[RPBE+D3] tetragonal Rb3BrI2 (110) surface (P4/mmm, no. 123), t_film = 12.1 Å (remark: doubtful: it includes the strain energy of another functional's geometry): surface energy = 0.2 J/m2
[GGA-PBEsol] Pb2Ge2SSe2Te, isolated sheet (remark: doubtful): ionization energy = 4.3 eV
[GGA-PBEsol] SnSi3 (Fmm2), Ga substituting for Sn, 25% Ga: lattice constant a = 3.968 Å, mean distance from the doped site to its 4 nearest neighbours = 2.436 Å
[LDA] cubic Ba2TiSnO6 (Fm-3m, no. 225): energy of formation = -3.2 eV/atom
[GGA-PBE] tetragonal PbCaRu2O6 (I-42m, no. 121): volume = 12 Å³/atom
[MACE-MPA-0 (machine-learned potential)] RuCoSi2 (P4/mmm): volume = 12 Å³/atom
[r²SCAN] orthorhombic ordered W0.125Mo0.875N (Pmm2, no. 25), P dopant on a N site (site 3 of 4), 12.5% P-doped: lattice constant a = 2.883 Å, lattice constant b = 11.62 Å, lattice constant c = 5.057 Å, mean distance from the doped site to its 6 nearest neighbours = 2.344 Å, change in volume per atom = 5.790 %
[rev-vdW-DF2] monoclinic ordered NbBr2.5Cl1.5 (Cm, no. 8) (remark: doubtful: it includes the strain energy of another functional's geometry): energy of mixing from NbCl4 and NbBr4 in the C2/m structure = 13.07 meV/atom